First-principles data

Within DFT (PBEsol), orthorhombic ordered Mo₀.₃₇₅W₀.₆₂₅ [Cmmm] (lattice fixed to that of Ta₃W₅) is found to have a resistivity ρ at 300 K of 6.8 micro-ohm cm. Within r2SCAN meta-GGA, orthorhombic HfNb₅Pd₂ [Immm] (under biaxial strain of +2% in the (100) plane) is found to have a length of lattice vector a of 3.426 Å, a unit cell dimension b of 4.500 Å, a length of lattice vector c of 18.36 Å, a volumetric mass density of 10.04 g/cm³, an average distance from each atom to its closest neighbor of 2.781 Å and a shortest bond length from Pd to its first coordination sphere of 2.751 Å. monoclinic ZrWGe₂Si₂ [C2/m] was studied in HSE06 hybrid DFT, where its calculated band gap equals 0.00 eV. rhombohedral Ge₃La₂S₆ [R3m] was studied in rVV10 (remark: without LO-TO splitting), where its highest-frequency Γ mode without LO–TO splitting equals 274 cm⁻¹. Within GAM, trigonal yttrium orthoaluminate [P3m1] is found to have a directionally averaged hole effective mass (harmonic mean) of 1.533 mₑ, a polycrystalline shear modulus in the Voigt-Reuss-Hill approximation of 38.31 GPa, a polycrystalline Young's modulus (Hill) of 93.92 GPa, a C11 of 240.8 GPa and a C12 of 80.50 GPa. triclinic silver(II) sulfate [P1̄] (under biaxial strain of +1.5% in the (010) plane) was studied in AM05, where its mean density of states in a window of roughly ±0.4 eV centred on EF equals 0.317 states/eV per atom. Within r2SCAN meta-GGA, orthorhombic Cu₃Zn₂Al [Cmmm] is found to have an average volume per atom of 12.6 Å^3/atom. ScPt2Zn [I4/mmm] (-0.75% uniaxial strain along [100]) was studied in SCAN+rVV10, where its mean density of states in a window of roughly ±0.2 eV centred on EF equals 0.274 states/eV per atom, its ⟨vF⟩ equals 8.105 10⁵ m/s, its elastic strain energy equals 0.493 meV per atom and its uniaxial normal stress (compression negative) equals -1.159 GPa. Within r2SCAN meta-GGA, orthorhombic Y₂Mn₂FeCoGe₄ [C222] is found to have a magnetic moment per atom of 1.10 Bohr magnetons per atom. cubic Ca₂AuBi [Fm3̄m] (under biaxial strain of -2.25% in the (001) plane) was studied in PET-OMat-S (machine-learned potential), where its average volume per atom equals 26.9 Å^3/atom. Within HSEsol+SOC, orthorhombic Sr₂AuCu [Amm2] is found to have a calculated band gap of 0.00 eV. Within DFT-LDA, orthorhombic PbYAgS₂Se [Cmcm] (remark: doubtful: it includes the strain energy of another functional's geometry) is found to have a formation energy per atom of -1.05 eV atom⁻¹.